{"compound": "Mg4CdTe5", "space_group": "P3m1", "system": "substitutional indium impurity at the magnesium site", "method": "derived from HSE06, and from the study of a defect (r2SCAN+rVV10, against HSE06's band edges, with one trapped carrier's self-interaction removed)", "formation energy of ionised In at the conduction-band bottom [eV]": 1.56}